DFT results

When Au₂TiAl (Fm3̄m) (r2SCAN structure) is calculated with LAK + Boltzmann transport with a constant mean free path (remark: the same calculation in r2SCAN missed its lab check; the lattice has imaginary phonons at 295 K in one or more functionals), the 295 K Hall concentration (unsigned, from the mean Hall coefficient) is 1.62 ×10²² cm⁻³ and the μH/λ at 295 K (mean free path λ in nm) is 2.88 cm²/Vs.